Calculated properties

gaseous MoCl5 in the saturated vapor over solid Mo2Cl10, molecular crystal, space group P21/c, 4 formula units per primitive cell by r2SCAN+rVV10//rev-vdW-DF2 (remark: the same calculation in rev-vdW-DF2 missed its lab check on differences between like compounds; melting and decomposition are ignored; the crystal's vibrations may need more k-points; the crystal's electronic state is unsure) -> mole fraction (at the temperature where the vapor pressure is 1 Torr) 1
GaN (gallium(III) nitride), Ga vacancy defect neighboring a Ca dopant on a Ga site, net spin 2 μB at charge +2 and 1 μB at charge +1 by HISS (remark: the same atoms are lower as another defect; such values missed their lab check) -> emission width at 0 K (electron capture at charge +2) 0.43 eV
CH2CH2I/Ru(0001) (methylcyclopentadienyl precoverage 1.9 nm⁻²), 1.59 nm² cell by rev-vdW-DF2 (remark: an adsorbed state may be short-lived) -> net Bader charge on the adsorbate -0.24 e, work function change on adsorption -0.17 eV, highest harmonic wavenumber of the adsorbate 3001 cm-1
α-AlF3(11-20), reaction Al* + 3 F* + 3 HCOOH(g) → Al vacancy + Al(HCOO)3(g) + 3 HF(g) at a top Al atom (originally bonded to 5 F), 1.39 nm² cell by RPBE//r2SCAN+rVV10 (remark: r2SCAN+rVV10 missed its lab check on which materials etch) -> overall reaction energy per atom removed 2.61 eV
Sn(NMe2)4 adsorbed on aminated monoclinic HfO2(001), with 3.8 bridging NH2 and 3.8 bridging OH per nm², coverage 0.95 per nm², intact by RPBE-D3//r2SCAN+rVV10 (remark: not checked against measurements; the surface is metastable, as it has a lower form; at best metastable, as a reacted form is lower in r2SCAN+rVV10) -> adsorption energy (negative if bound) -0.92 eV
the aqueous cleavage of the Si-H bond of Si(SiH3)2F-H (a cluster model of silicon) by water (helped by NH3), 3 further explicit waters, etchant at 1 mol/L, associative path by LC-ωPBE-D3(BJ)/SMD//B3LYP-D4 (remark: this method missed its lab check) -> Gibbs energy of the reactant complex relative to the separated reactants (25 °C) 21.1 kJ/mol, Gibbs energy of the first transition state relative to the separated reactants (Si-O forms and H transfer, 25 °C) 21.3 kJ/mol, Gibbs energy of the intermediate relative to the separated reactants (adduct, 25 °C) 12.1 kJ/mol, Gibbs energy of the second transition state relative to the separated reactants (Si-H breaks and H transfer, 25 °C) 54.2 kJ/mol, Gibbs energy of the product complex relative to the separated reactants (25 °C) -63.8 kJ/mol
Pt (Fm-3m), interstitial I, most stable site, I taken from HI with release of H2 by RPBE on rescaled r2SCAN geometries (remark: not checked against measurements; run without spin, though r2SCAN would give the crystal moments; the small cell strains the interstitial, raising its energy) -> solution energy (without zero-point energy) 7.15 eV, solution energy (with zero-point energy from r2SCAN) 7.18 eV
low-density amorphous InGaZnO4 (5.24 g/cm³), hydroxyl's O at interstitial H (charge +1) by r2SCAN with half a core hole (remark: such values missed their lab check; a learned potential made the glass; some sites aren't minima in HSE06; some sites include a lasting rearrangement of the glass) -> shift of the onset of the O K-edge absorption (relative to the same atom without the defect, highest of 36 sites) 2.92 eV, scatter (1σ) of the shift of the onset of the O K-edge absorption (over 36 sites) 0.35 eV, shift of the onset of the O K-edge absorption (relative to the same atom without the defect, mean over the 5 sites where it's bonded to 1 Ga and 1 Zn) 1.93 eV, shift of the onset of the O K-edge absorption (relative to the same atom without the defect, mean over the 4 sites where it's bonded to 2 In) 2.04 eV, shift of the onset of the O K-edge absorption (relative to the same atom without the defect, mean over the 6 sites where it's bonded to 2 In and 1 Zn) 2.19 eV, shift of the onset of the O K-edge absorption (relative to the same atom without the defect, mean over the 5 sites where it's bonded to 1 In and 1 Ga) 2.44 eV
α-quartz silicon dioxide, S dopant on an O site neighboring an As dopant on a Si site, charge 0, spin 1/2, about C1 symmetry by r2SCAN on HSE06 geometries -> net spin on all the As atoms 0.27 electrons, net spin on all the O atoms 0.28 electrons, net spin on all the S atoms 0.43 electrons, net spin on all the Si atoms 0.01 electrons
H_i defect in amorphous Sn-Zn oxide, cation ratio Sn:Zn = 1:2, 154-atom sample no. 1 by DD-PBE0 + transition-state theory with r2SCAN prefactors (remark: a learned potential made the glass; the activation energy is too high, to judge by measurements on In-Ga-Zn oxides) -> log10 of the defect's diffusivity in cm²/s (charge +1, at 100 °C) -18.3, log10 of the defect's diffusivity in cm²/s (charge +1, at 200 °C) -15.2, log10 of the defect's diffusivity in cm²/s (charge +1, at 300 °C) -13.1, log10 of the defect's diffusivity in cm²/s (charge +1, at 400 °C) -11.6
hexagonal La2O3 (P-3m1), Ti on La's site, net spin 1 μB at charge 0 and 0 μB at charge -1, in a metastable form at charge -1 by HISS (remark: a lower electronic state was found; from an extrapolated curve; such values missed their lab check) -> relaxation energy (charge -1, from the geometry of charge 0) 0.93 eV, Huang Rhys factor (charge -1, from the geometry of charge 0) 27
HfZrO4 (Pc), Mg on Hf's site next to Y on Zr's site, polar orthorhombic phase, Hf and Zr in alternate (001) planes, charge -1 by r2SCAN meta-GGA -> Bader charge of O (one atom 3.1 Å from the defect's centre) -1.35 e, Bader charge of O (one atom 3.3 Å from the defect's centre) -1.30 e, Bader charge of O (one atom 3.4 Å from the defect's centre) -1.33 e, Bader charge of O (one atom 3.6 Å from the defect's centre) -1.34 e, Bader charge of O (one atom 3.7 Å from the defect's centre) -1.36 e, Bader charge of O (one atom 3.8 Å from the defect's centre) -1.35 e
clean Mo(100) surface after addition of 1.3 Cl/nm², recoil ejection of MoCl from the surface, kick along the outward normal to the group MoCl as a whole with ligands that it shared with its neighbours, which has 9 Mo-Mo and 1 Cl-Mo bonds to the surface and whose Mo lies 2.11 Å below the highest atom, 0.79 nm² cell at 0 K, one trajectory after a recoil of 8.232 eV by r2SCAN molecular dynamics -> kinetic energy of the MoCl along the normal (at 171.19 fs) 0.87 eV, kinetic energy of the MoCl along the normal (at 220.31 fs) 0.51 eV, kinetic energy of the MoCl along the normal (at 287.29 fs) 0.33 eV
clean Ge(001)-(2×1), reaction SiH2Cl2(g) → SiHCl2* + H* (dissociative adsorption; SiHCl2 goes to the B atom and H to the Ge atom) at the two atoms of one dimer (bare Ge and bare B), 2.56 nm² cell by transition-state theory on HSE06-D3(BJ)//r2SCAN+rVV10 (remark: r2SCAN+rVV10 missed its lab check on barriers; a higher saddle may lie on the way; one fragment hasn't reached its own site; the saddle covers only a later part of the step) -> log10 of the rate constant of crossing the barrier in s⁻¹ (from the start of the path, 300 °C) 10.1, log10 of the rate constant of crossing the barrier in s⁻¹ (from the start of the path, 400 °C) 10.5, log10 of the rate constant of crossing the barrier in s⁻¹ (from the start of the path, 500 °C) 10.8
WC (tungsten carbide) (P-6m2), Hf dopant on a W site, rich limits set by the pure elements or spontaneous vacancies, ignoring other compounds by r2SCAN meta-GGA (remark: not checked against measurements; may not be converged with the cell's size) -> solution energy (W-rich, Hf from bulk Hf) 0.74 eV, solution energy (C-rich, Hf from bulk Hf) 0.28 eV
RuF4(ads) on RuAl(110) with Al/Ru termination by RPBE//rev-vdW-DF2 (remark: the same calculation in rev-vdW-DF2 missed its lab check; some starts fell apart, so it may be short-lived) -> adsorption energy (negative if bound) -3.62 eV, formation energy (against Ru(s), HF(g) and H2(g)) -0.05 eV
RhAl (rhodium aluminide) (Pm-3m), Ti diffusion by exchange with a vacancy, on Rh's site, paired with a vacancy of Rh by r2SCAN meta-GGA -> Bader charge of Ti (at the transition state) 0.83 e, magnetic moment of Ti (at the transition state) 1.24 μB, relaxation volume (at the transition state) 7.5 Å³, shortest Ti-Al distance (at the transition state) 2.53 Å, shortest Ti-Rh distance (at the transition state) 2.91 Å
3C-silicon carbide (F-43m), Pt dopant on a Si site, 3C polytype, charge +1, spin 1/2, about C1 symmetry, nucleus: C with 3 Si at 1.86 to 1.89 Å and 1 Pt at 2.03 Å, 2.03 Å from the atom with the most spin by HSE06 hybrid DFT -> isotropic ¹³C hyperfine coupling a 32.5 MHz, axial ¹³C hyperfine coupling b (A∥ = a + 2b) 22.6 MHz, net spin on the atom (in its Voronoi cell) 0.231 electrons, net s spin on the atom (in its PAW sphere) 0.008 electrons, net p spin on the atom (in its PAW sphere) 0.121 electrons
bare Pd(111), O atom (bonded to C, and to Pd of the surface) of intact adsorbed HCOOH, coverage 0.95 per nm² by RPBE ΔSCF on r2SCAN+rVV10 geometries (remark: not checked against measurements) -> core-level O 1s binding-energy shift (relative to O bonded to C in gaseous HCOOH, after adding the adsorbate-free surface's work function) -1.88 eV
β-ZrF4(-111), ligand transfer F* + SOCl2 → Cl* + SOFCl, which hands Cl to a top Zr atom (originally bonded to 6 F), 1.80 nm² cell by transition-state theory on HSE06-D3(BJ)//r2SCAN+rVV10 (remark: r2SCAN+rVV10 missed its lab check on barriers; the barrier may be largely the molecule's release from another site) -> log10 of the rate of crossing the barrier in s⁻¹ (from the gas at 1 Torr, per free site, 150 °C) -10.7, log10 of the rate of crossing the barrier in s⁻¹ (from the gas at 1 Torr, per free site, 250 °C) -8.7, log10 of the rate of crossing the barrier in s⁻¹ (from the gas at 1 Torr, per free site, 350 °C) -7.2, log10 of the rate constant of crossing the barrier in s⁻¹ (from the adsorbed state, 150 °C) -6.8, log10 of the rate constant of crossing the barrier in s⁻¹ (from the adsorbed state, 250 °C) -3.2, log10 of the rate constant of crossing the barrier in s⁻¹ (from the adsorbed state, 350 °C) -0.8
amorphous Ga-Zn-O with Ga:Zn = 1:1, Zn atom (neighbours O at 1.94, 1.97 and 2.03 Å; H at 1.72 Å; nearest metal Ga at 2.76 Å; 1.72 Å from the defect) at an O vacancy holding one H (charge +1; as H on metal; the missing O was bonded to 1 Ga and 3 Zn; nearest metals Zn at 1.9 Å, Zn at 1.9 Å, Ga at 2.0 Å, Zn at 2.4 Å and Zn at 3.7 Å) by r2SCAN meta-GGA (remark: such values missed their lab check; a learned potential made the glass) -> quadrupole coupling C_Q of ⁶⁷Zn 25.3 MHz, field-gradient asymmetry η 0.49
the reaction Ni(CH2CHCH2)2* → Ni(CH2CHCH2)(CH2CCH2)* + H* on Ni-terminated δ-Ni2Si(100) (axes b < a < c) precovered with 4.8 I per nm², 1.05 nm² cell by r2SCAN+rVV10//rev-vdW-DF2 (remark: the same calculation in rev-vdW-DF2 missed its lab check on clean surfaces' barriers; close to its periodic image, so may depend on the cell's size; the barrier may be too high, as the path starts above the reactants' lowest state; the layer rearranges into a higher form than its reference, and a lower one may exist) -> activation barrier from the adsorbed reactant 1.46 eV
monoclinic HfO2(010) between Mo(110) electrodes, O atom (bonded to 4 Hf at 2.09 to 2.21 Å; 2.6 Å from the defect's centre; 4.0 Å into the monoclinic HfO2(010) from the electrode's outer plane) at interstitial O (1.5 Å outside the electrode's outer plane) in a stack by LAK ΔSCF on r2SCAN geometries (remark: atoms' shifts narrowly missed their lab check; one small model of the interface) -> core-level O 1s binding-energy shift (relative to the same atom without the defect) -0.08 eV
nitrogen incorporated interstitially at the coincidence phase boundary between Si-terminated, (111)-oriented CoSi2 and (0001)-oriented ruthenium, one solute atom per 0.86 nm², matched at 7:13 surface cells, rotated by 5.2°, Ru strained by 2% and 2% by r2SCAN meta-GGA (remark: this method missed its lab check; an idealized interface, with no sites tried inside the Ru; the conductor would break within itself first) -> Rice-Wang change in the work of separation per solute atom (negative if embrittling) (solute on the CoSi2 fracture surface) -0.72 eV, change in the work of separation per area (solute on the CoSi2 fracture surface) -0.13 J/m²